DFT results

At the PBE+D3(BJ) level, rocksalt MgSe shows a cell volume per atom of 20.5 A^3/atom.
According to DFT (PBE), MoSnO₅ in #38 (pressurized to 5 GPa) (remark: doubtful) has a N(E) within ~0.2 eV of EF of 0.132 states/eV per atom.
According to GFN1-xTB (tight binding), ReW₃S₂Se₆ in #6 ((001) biaxial strain, ε = +1%) has a calculated band gap of 0.00 eV.
According to HSE06@PBE, W₂ZnCdO₈ in #3 (under uniaxial strain of +1% in the [010] direction) has a calculated band gap of 4.68 eV.
According to DFT (PBEsol), NiCoCaAs₂ in #119 (+2% biaxial strain in (110), no Poisson relaxation) has a mean distance to the closest neighbouring atom of 2.495 angstrom, a distance from nickel to the closest atom in its first coordination shell of 2.335 angstrom and a maximum distance from Ni to its first-shell neighbors of 2.335 angstrom.
At the r2SCAN meta-GGA level, Nb₂S₅ in #55 (pressurized to 7.5 GPa) shows a N(E) within ~0.4 eV of EF of 0.367 states/eV per atom.
According to DFT (PBEsol), MgZnO2 in P3m1 (remark: doubtful) has a hole eff. mass (directional harmonic avg.) of 0.743 m₀.
At the DFT (PBEsol) level, Pd₃FeB₄ in #6 shows a N(EF) of 0.402 states/eV per atom, a degree of spin polarisation around EF of -14.27 % and a maximum local spin moment of 1.036 μB.
At the MACE-MPA-0+D3(BJ) (machine-learned potential) level, TiHfAl₄O₁₀ in #38 ((001) biaxial strain, ε = +2.4%) shows a cell volume per atom of 11.0 A^3/atom.
According to DFT (PBEsol), a two-dimensional structure of GeSc₂Te₄ has a mean distance to the closest neighbouring atom of 2.824 angstrom, a distance between the outermost atomic planes of 10.66 angstrom, an a of 4.023 angstrom and an average of the 6 shortest interatomic distances from the Sc site of 2.897 angstrom.
At the DFT (PBE) level, ZnCa₂Ge₃H₂ in #6 ((100) biaxial strain, ε = +1.6%) shows a cell volume per atom of 18.2 A^3/atom.
At the EAM (force field) level, Ni₉Pt₂Fe in #65 ((001) biaxial strain, ε = +4.5%) shows a cell volume per atom of 11.4 A^3/atom.
According to PET-OMAD-S (machine-learned potential), La₂Na₂Si₃O₁₀ in #139 ((001) biaxial strain, ε = -0.8%) has a cell volume per atom of 10.7 A^3/atom.
According to vdW-DF-cx, LiSbTe₂ in #164 (uniaxially strained by -3% along [0001], zero transverse strain) has a total energy per atom referenced to zero strain of 4.821 meV atom⁻¹ and a uniaxial normal stress (compression negative) of -1.880 GPa.
According to DFT (PBE), NiCo₃Si₈ in #139 ((001) biaxial strain, ε = +2%) has an out-of-plane strain ε⊥ for the (001) orientation of -2.206 %.
According to DFT (PBEsol), TiSnPb₂O₆ in #225 (pressurized to 3 GPa) has an a of 7.953 angstrom, a D_calc of 8.940 g/cm3 and a mean distance to the closest neighbouring atom of 2.124 angstrom.
According to r2SCAN meta-GGA, a two-dimensional structure of ReNbS₄ (remark: doubtful: the k-points may have missed a band edge, or a crossing of bands) has an electron effective mass m* of 0.87 m₀.
According to DFT (PBE), Hg₂Pb₂S₃Se in #160 has a ΔHf of -0.25 eV per atom.
According to WC, ScGe₂GaTe₅ in #156 has a N(E) within ~0.2 eV of EF of 0.372 states/eV per atom.
At the rigid-ion Morse (force field) level, ilmenite-type SnZnO₃ shows a B0 of 149 GPa.
According to r2SCAN meta-GGA, MnTe₂ in #205 has a total magnetic moment per atom of 1.11 μB per atom.
According to GLLB-SC, SnO in #36 has an electron effective mass m* of 0.33 m₀.
According to DFT (PBE), a two-dimensional structure of WSSe (remark: doubtful) has an E_vac − E_VBM of 5.67 eV.
At the DFT-LDA level, TiSnSrBaO₆ in #25 shows a hole eff. mass (directional harmonic avg.) of 1.043 m₀.
According to HSE06@PBE, Cd2HgZn3S6 in P3m1 has a calculated minimum direct energy gap of 1.783 eV.
At the PBE+D3(BJ) level, PbMg₇Se₆Te₂ in #38 (under uniaxial strain of -1.2% in the [001] direction) shows a total energy per atom referenced to zero strain of 0.347 meV atom⁻¹ and a uniaxial normal stress (compression negative) of -0.195 GPa.
At the DFT (PBEsol) level, B2 ScMg in #221 (uniaxially strained by +1.6% along [110], zero transverse strain) shows a N(E) within ~0.2 eV of EF of 1.239 states/eV per atom, an average vF of 3.163 10⁵ m/s, a total energy per atom referenced to zero strain of 1.725 meV atom⁻¹ and a uniaxial normal stress (compression negative) of 1.696 GPa.
At the DFT (PBEsol) level, TiSiO₄ in #173 (in the unit cell of GeSiO₄) (remark: doubtful) shows an electron effective mass m* of 3.94 m₀.
At the DFT (PBE) level, SnCdAg₂ in #156 ((101̄0) biaxial strain, ε = +1.5%) (remark: doubtful) shows a total energy per atom referenced to zero strain of -1.093 meV atom⁻¹.
According to DFT (PBEsol), Al₄PSb₃ in #115 has a lowest zone-center optical phonon frequency (negative if imaginary) of 54.16 1/cm.
At the DFT-LDA level, ZrS₂ in #137 shows a cell volume per atom of 19.6 A^3/atom.
According to r2SCAN meta-GGA, CrNb₃N₄ in #44 has a cell volume per atom of 10.2 A^3/atom.